Simulation summary

Crystal & Symmetry & Functional & Average volume per atom [Å³/atom] \\
\hline
WMo2Si6 & I4/mmm, #139 & r²SCAN & 13 \\